DFT results

C12H4I4O2S4 [P-1, #2] was studied in r2SCAN+D3(BJ)-ATM, where its formation energy equals 0.02 eV/atom.
Within HSE06+D3, C10H6Se2 [P-1, #2] (pressure: 1 GPa) is found to have a calculated minimum direct band gap of 3.057 eV and a hole effective mass (harmonic mean over directions) of 1.819 m0.
Within BEEF-vdW, M'-type LuTaO4 ((100)-plane biaxial strain: +2%) (remark: doubtful) is found to have a hole effective mass (harmonic mean over directions) of 1.844 m0.
NaCN [Cc, #9] (pressure: 0.5 GPa) was studied in HSE06, where its calculated minimum direct band gap equals 6.625 eV.
Within PET-OMAD-S (machine-learned potential), ZrPd3 [Pm-3m, #221] is found to have a bulk modulus K of 178 GPa.
Within PBEsol, Ti3Pt2NiSi3 [P3m1] (+1% uniaxial strain along [11-20]) is found to have a volume per atom of 15.8 Å³/atom.
Within PBE0+SOC, C4H4TlI3N2 [P-1, #2] (ε_[010] = +1.5%, uniaxial) is found to have a calculated band gap of 3.41 eV.
K2CdSiSe4 [I-42m] was studied in PET-MAD-S 1.6 (machine-learned potential) (remark: doubtful: the cell is unstable against strain in DFT), where its Hill shear modulus equals 5.71 GPa, its Hill-averaged Young's modulus equals 16.06 GPa, its C11 equals 34.17 GPa, its C12 equals 27.56 GPa, its C13 equals 19.08 GPa and its C33 equals 60.53 GPa.
In2Al4As3P3 [P3m1] was studied in PET-OMAD-S+D3(BJ) (machine-learned potential), where its formation energy equals -0.32 eV/atom.
C6Al2Cl10N2S4 [P-1, #2] (pressure: 2 GPa) was studied in DD-RSH-CAM, where its calculated band gap equals 2.28 eV.
LuCoAl2 [Cmcm, #63] was studied in PET-OMat-S (machine-learned potential), where its bulk modulus K equals 96 GPa.
C6H3I3 [P212121, #19] (pressure: 1.5 GPa) was studied in HSE06+D3, where its calculated minimum direct band gap equals 3.954 eV.
Ge2C3 [R3m, #160] (pressure: 2 GPa) was studied in PBEsol, where its DOS near E_F (about ±0.2 eV) equals 0.143 states/eV per atom.
Within PET-OMAD-S (machine-learned potential), HfSbTe4 [C2] (remark: doubtful: it includes the strain energy of another functional's geometry) is found to have a ΔE relative to the C2/m ordered structure (67% unlike pairs) of 12.75 meV/atom.
Within r2SCAN+D3(BJ), Bi3InS2Te4 [R3m, #160] is found to have a volume per atom of 30.6 Å³/atom.
Within r2SCAN, Ta2IrNi8 [C2/m, #12] ((001)-plane biaxial strain: +0.75%) is found to have a longest Ni bond length in the first coordination shell of 2.679 angstrom and a strain perpendicular to the (001) plane of -0.749 %.